With MACE-MPA-0 (machine-learned potential), we obtain for CaTaNb2O6 in #38 an atomic volume of 12.7 Å³/atom.
With MACE-MPA-0 (machine-learned potential), we obtain for Cs2LiInBr6 in #123 an atomic volume of 37.8 Å³/atom.
Calculations on KScSn2O6 in #38 with PBE yield an atomic volume of 13.8 Å³/atom.
Calculations on FeAsCl in #31 (at 7.5 GPa) with PBE yield an atomic volume of 15.5 Å³/atom.